Computed values

Compound; System; Theory; Remark; Result
clean silicon (001) 2×1 surface under an equibiaxial in-plane strain of −3.0%; neutral Bi atom on Si's site, surface cell area 2.22 nm²; rev-vdW-DF2//r²SCAN+rVV10; "r2SCAN+rVV10 missed its lab check; may include the trapping of the dopant's carrier"; layer-9-to-layer-6 segregation energy, negative values favour segregation -0.12 eV
Si(001)-(2×1):H at −3.0% in-plane strain; neutral Ga atom on Si's site, 2.22 nm² surface cell; r²SCAN+rVV10; this method missed its lab check; "E(layer 6) − E(layer 9), negative if favorable 0.01 eV; segregation energy from the ninth atomic layer to the top atomic layer, with that site's H gone to the gas as ½ H2 (negative if favourable) -0.03 eV"